Simulation summary

| compound | space group | case | method | result | experiment |
|---|---|---|---|---|---|
| blue gold (AuIn2) | - | ε = +2% along [110], all other strain components zero | PBEsol+D3(BJ) | density of states within about 0.2 eV of the Fermi energy 0.351 states/eV per atom; mean Fermi speed 11.38 10⁵ m/s | - |
| zincblende ZnS | F-43m | - | GW (G0W0@PBEsol) | calculated direct band gap 3.359 eV | band gap = 3.54 eV (β, 300 K) |
| cubic Ni2AgSi | Fm-3m | - | PBEsol | cell volume per atom 12.2 Å^3/atom | - |
| cubic Ta3Ni | Pm-3m | at the lattice parameters of Mo3Ni | PBE | density of states within about 0.2 eV of the Fermi energy 1.082 states/eV per atom; mean Fermi speed 4.007 10⁵ m/s; maximum atom-resolved spin moment 0.000 μ_B | - |
| tetragonal KCuTe | P4/nmm | - | PBEsol | heat of formation -0.48 eV atom⁻¹ | - |
| tetragonal ordered Sc0.75Al0.25N | I4/mmm | -0.5% isotropic strain within the (001) plane | PBEsol | bulk modulus B_0 226 GPa | - |
| tetragonal TiSiSe | P4/nmm | - | PBEsol | bulk modulus B_0 125 GPa | - |
| BN | F-43m | -2% biaxial strain in the (111) plane | PBEsol | effective mass of electrons 0.38 m_e | - |